Computed values

With PBEsol, we obtain for Zn_Ga (next to 2 As and 2 Sb) in Ga3AsSb2 (Cm, No. 8) (1/15 substitution) an a-axis length of 7.305 Å, a lattice parameter b of 12.62 Å, a c-axis length of 4.200 Å, a mean dopant–neighbour distance over the 4 closest atoms of 2.537 Å and a lattice volume change on a per-atom basis of -0.616 %.